DFT results

BaSrCaTeO$_6$ [Cm, No. 8] / HSE06 hybrid DFT (remark: doubtful) / hole mass (harmonic mean over directions) 2.469 m_e
ThCr2Si2-type Co<sub>2</sub>Si<sub>2</sub>Sr / r2SCAN meta-GGA / density of states within about 0.2 eV of the Fermi level 0.339 states/eV per atom / Drude plasma energy (mean over directions) 3.689 eV / Drude plasma energy (in the basal plane) 3.349 eV / Drude plasma energy (along c) 4.288 eV / resistivity times mean free path, ρλ (mean over directions) 19.78 10⁻¹⁶ Ω m² / resistivity times mean free path, ρλ (in the basal plane) 21.26 10⁻¹⁶ Ω m²
CNbSiZr [P-6m2] / DFT-LDA / energy of formation -0.76 eV/atom
BiK<sub>2</sub>Mg<sub>2</sub>Sb [P4mm] / r2SCAN meta-GGA / mean electron mass 0.13 m_e
AcKSe<sub>4</sub>Sn<sub>2</sub> [I4/mmm] / PET-MAD-S 1.6 (machine-learned potential) / energy of formation -1.17 eV/atom
SiC [P-6m2], -2% uniaxial strain along [0001] / DFT-LDA / energy relative to the unstrained cell 1.224 meV/atom / uniaxial stress, positive in tension -0.768 GPa
eta-Mn<sub>3</sub>N<sub>2</sub>, uniaxial strain ∥ [001]: -2.4% / PBEsol+DMFT / largest lasting moment of a d shell in the paramagnet 4.142 μB / largest instantaneous moment of a d shell 4.256 μB
AuSbO4 [I-4] / r2SCAN meta-GGA (remark: doubtful: two programs disagree under PBEsol) / calculated band gap 2.04 eV
MgCdZn3Te5 [R3m] / vdW-DF-cx (remark: doubtful: it includes the strain energy of another functional's geometry) / energy of formation -0.45 eV/atom
ordered Mo<sub>0.5</sub>W<sub>0.5</sub>Rh<sub>3</sub> [P-6m2] / HSE06 hybrid DFT / bulk modulus 321 GPa
CsI<sub>3</sub>K<sub>2</sub> [P-3m1] / PET-OMAD-S (machine-learned potential) / lowest optical phonon at the zone centre (negative if imaginary) 34.43 cm⁻¹
Hf<sub>3</sub>N<sub>2</sub>O<sub>3</sub> [Cmcm] / r2SCAN meta-GGA / calculated band gap 3.73 eV
CuPt-ordered In<sub>0.5</sub>Al<sub>0.5</sub>P, at 4 GPa / r2SCAN meta-GGA / lattice constant a 3.955 Å / lattice constant c 19.43 Å / density 3.855 g/cm³ / mean distance to the nearest neighbour 2.375 Å / shortest distance from P to its first shell of neighbours 2.321 Å / longest distance from P to its first shell of neighbours 2.517 Å
Al<sub>2</sub>Ni<sub>4</sub>ScZr [P-6m2] / r2SCAN meta-GGA / resistivity from phonons at 300 K (in the basal plane) 26.94 μΩ cm / resistivity from phonons at 300 K (along c) 46.14 μΩ cm / electron-phonon coupling constant λ 0.492 / electrons' mean free path at 300 K 3.989 nm
HfMg<sub>3</sub>Sc<sub>6</sub>Ti<sub>2</sub> [Cmmm] / r2SCAN meta-GGA / mean distance from Ti to its 12 nearest neighbours 3.112 Å
H<sub>6</sub>Na<sub>5</sub>Rb [P-62m] / DFT (PBEsol) / static permittivity 26.9
S<sub>2</sub>Se<sub>2</sub>SnTi [Pm] / r²SCAN+D3(BJ) / energy of formation -0.91 eV/atom
AuPdSn<sub>4</sub> [P4/mmm] / mBEEF / volume 23.4 Å³/atom
KRbSnZn [P2<sub>1</sub>/m], (001) plane strained biaxially by +3.6% / DFT-LDA / energy relative to the unstrained cell 3.908 meV/atom / mean in-plane stress, positive in tension 0.508 GPa
CoFe<sub>2</sub> [I4/mmm], at 8 GPa / AM05 / density of states within about 0.2 eV of the Fermi level 0.601 states/eV per atom / mean Fermi velocity 4.261 10⁵ m/s / spin polarisation near the Fermi level -42.47 % / largest spin moment on one atom 2.519 μB
Cr<sub>3</sub>S<sub>2</sub> [I4/mmm] / HSE06+D3(BJ) / volume 12.7 Å³/atom
ordered In<sub>0.2</sub>Al<sub>0.8</sub>Sb [I-4] / DFT (PBEsol) / volume 30.3 Å³/atom
AlGa<sub>3</sub>GeSb<sub>2</sub>Te [Cm] / DFT (PBEsol) (remark: doubtful: the gap is so narrow that the bands may be inverted) / mean electron mass 0.12 m_e
Au<sub>2</sub>Cd<sub>3</sub> [R-3m] / PET-MAD-S 1.6 (machine-learned potential) (remark: doubtful: it relaxed to a cell whose proportions differ from the given one's by over 8%) / energy of formation -0.09 eV/atom